We ran r2SCAN+rVV10 on the etch step (*Si)SiHF2 → *SiH + SiF2(g) (SiF2 leaving) on Si(111) with one H on each top Si atom (surface area of 1.15 nm² per cell) and found that its Si-H distance at the transition state (a bond that the reaction forms) is 1.78 Å, its Si-H distance at the transition state (a bond that the reaction breaks) is 1.71 Å, its Si-Si distance at the transition state (a bond that the reaction breaks) is 2.34 Å and its lower bound on the transition state's imaginary frequency is 365 cm-1.
We ran r2SCAN+rVV10 on the reaction C3H9Si* + H2 → C3H10Si + H* at a full inhibitor layer of (dimethylamino)trimethylsilane (bound by SiMe3(NMe2) + H* → SiC3H9* + C2H7N; 2.8 per nm²) on amorphous SiO$_2$ film surface with an areal OH density of 4.1/nm² (A = 1.45 nm² per cell) (remark: one patch of a glass that a learned potential made; the slab has a lower form) and found that its Si-H distance at the transition state (a bond that the reaction forms) is 1.72 Å, its H-O distance at the transition state (a bond that the reaction forms) is 1.26 Å, its H-H distance at the transition state (a bond that the reaction breaks) is 0.95 Å, its Si-O distance at the transition state (a bond that the reaction breaks) is 2.10 Å, its lower bound on the transition state's imaginary frequency is 1001 cm-1 and its zero-point correction to the transition-state energy (relative to the separated reactants) is 0.10 eV.